We ran r2SCAN with HSE06 band edges on a Mn interstitial (Mn_i) in baddeleyite (zirconia) (at the chemical-potential limit giving the lowest formation energy, Δμ(Mn) = 0 eV (elemental reference)) (remark: a lower state may be missing; an unsure finite-size correction; not checked against measurements) and found that its formation energy E_f of the defect with charge +4 for a Fermi level at the top of the valence band is -7.89 eV.
When Zr on As's site in alpha-As2Te3 [C2/m] (on the 4i site with 6 Te neighbours at a mean 2.87 Å, in the growth that favours it most, with chemical potentials relative to the elements of -3.41 eV for Zr and 0 eV for As) is calculated with r2SCAN+rVV10 with HSE06 band edges (remark: not converged with the cell's size; not checked against measurements), the formation energy E_f of the defect with charge -1 for a Fermi level at the top of the valence band is 1.81 eV.
When a Mn interstitial (Mn_i) in α-alumina [R-3c, rhombohedral] (at the chemical-potential limit giving the lowest formation energy, Δμ(Mn) = 0 eV (elemental reference)) is calculated with r2SCAN with HSE06 band edges (remark: a lower state may be missing; not checked against measurements), the formation energy E_f of the defect with charge +2 for a Fermi level at the top of the valence band is -2.76 eV, the formation energy E_f of the defect with charge +1 for a Fermi level at the top of the valence band is 2.05 eV, the formation energy E_f of the defect with charge -1 for a Fermi level at the top of the valence band is 17.09 eV, the formation energy E_f of the defect with charge -2 for a Fermi level at the top of the valence band is 24.70 eV, the formation energy E_f of the defect with charge -3 for a Fermi level at the top of the valence band is 33.50 eV and the energy of defect formation with the Fermi level at the gap centre is 5.35 eV.
We ran r2SCAN with HSE06 band edges on an Al interstitial (Al_i) in tetragonal magnesium fluoride (at the chemical-potential limit giving the lowest formation energy, Δμ(Al) = 0 eV (elemental reference)) (remark: a lower state may be missing; an unsure finite-size correction; not checked against measurements) and found that its formation energy E_f of the defect with charge +3 for a Fermi level at the top of the valence band is -14.33 eV, its formation energy E_f of the defect with charge +2 for a Fermi level at the top of the valence band is -7.67 eV and its energy of defect formation with the Fermi level at the gap centre is -0.13 eV.